We ran DFT (r2SCAN) on EuBi₂O₄I (P4/mmm) and found that its mean Bader basin volume V_Bader of Eu is 14.7 Å3, its mean Bader basin volume V_Bader of Bi is 20.6 Å3, its mean Bader basin volume V_Bader of O is 13.7 Å3 and its mean Bader basin volume V_Bader of I is 40.5 Å3. When K₄(H₃AsO₄)(HSO₄)₂(SO₄) (P1̄) is calculated with DFT (r2SCAN), the As 4p orbital occupancy per atom is 1.3, the centroid of the occupied As 4p PDOS (E_VBM = 0) is -5.55 eV, the S 3p orbital occupancy per atom is 1.3, the centroid of the occupied S 3p PDOS (E_VBM = 0) is -5.80 eV, the O 2p orbital occupancy per atom is 4.9 and the centroid of the occupied O 2p PDOS (E_VBM = 0) is -2.81 eV. When CaYPd (I4mm) is calculated with DFT (r2SCAN), the imaginary part of the interband dielectric function at 3 eV is 4.7 and the imaginary part of the interband dielectric function at 5 eV is 5.8. When Sc₃BBi (Cmmm) is calculated with DFT (r2SCAN), the formation energy from the elements is -0.6 eV atom⁻¹. When FrCuCl₄ (C2/c) is calculated with r²SCAN+rVV10 shifted to the HSE06 gap, the RI at 589 nm (12° from the c axis) is 2.22, the refractive index nb at 589 nm is 2.55 and the 589 nm refractive index along an indicatrix axis inclined at 28° to a is 4.34. We ran r²SCAN shifted to the HSE06 gap on Y₆O₅F₈ (P1) and found that its energy at which direct absorption first reaches 1 per micrometre is 7.20 eV, its computed absorption onset relative to the band gap is 0.65 eV, its energy at which direct absorption first reaches 10 per micrometre is 7.53 eV, its α at 589 nm (direct transitions only) is 0.00 per μm and its ideal solar cell efficiency for a 0.5 μm thick absorber with direct absorption only is 0.0 %. We ran DFT (r2SCAN) on MnPd₃Zn (Cmcm) and found that its DOS at the Fermi level is 0.27 per eV per atom. We ran DFT (r2SCAN) on Dy₂PtAl₆Si₄ (R3̄m) and found that its 5d-projected local density of states at the Fermi level per eV per dysprosium atom is 0.40, its 5d-projected local density of states at the Fermi level per eV per platinum atom is 0.077, its 3p-projected local density of states at the Fermi level per eV per aluminum atom is 0.13 and its 3p-projected local density of states at the Fermi level per eV per silicon atom is 0.12. When Cr₄Si₄O₁₃ (P1̄) is calculated with r²SCAN+U shifted to the HSE06 gap, the index of refraction at 15° to the b-axis for a wavelength of 589 nm is 1.84, the RI at 589 nm (close to the ab-plane normal) is 1.86 and the refractive index na at 589 nm is 2.06. We ran DFT (r2SCAN) on LaNi₂Zn₃ (P6/mmm) and found that its lightness in the CIE L*a*b* color space is 77, its CIE a* is 1, its CIELAB b* is -1 and its C* is 2. When GdNiAl (P6̄2m) is calculated with DFT (r2SCAN), the width of the hyperbolic frequency range is 0.00 eV and the mean interband ε″ (800–2500 nm) is 38. When K₃Pm₃US₈ (R3̄m) is calculated with r²SCAN+rVV10 (remark: 4f levels left out), the energy above the convex hull is 23 meV/atom, the volumetric mass density is 4.04 g/cc and the net magnetic moment excluding 4f moments is 0.00 μB per formula unit. When LiCu₃TiS₄ (P4̄3m) is calculated with DFT (r2SCAN), the principal component of the electric field gradient at the lithium site is 0.00 ×10²¹ V/m², the principal component of the electric field gradient at the copper site is -1.17 ×10²¹ V/m², the EFG asymmetry parameter η at the Cu site is 0.00, the Cu quadrupolar coupling magnitude is 6.24 MHz, the highest NQR transition frequency for Cu is 3.12 MHz and the principal component of the electric field gradient at the titanium site is 0.00 ×10²¹ V/m². When Sr10Mg2Fe3Mo5O30 (P-1) is calculated with r²SCAN+U, the atomic volume is 12 A^3/atom. We ran DFT (r2SCAN) on Ba₄Pd₃Zn (Pmm2) and found that its C11 is 47.7 GPa, its C12 is 20.9 GPa, its C13 is 20.5 GPa, its C22 is 44.7 GPa, its C23 is 21.3 GPa and its C33 is 31.0 GPa. When C₇H₄OCl₂ (P2₁) is calculated with r²SCAN+rVV10, the CBM effective mass is 3.40 m_0.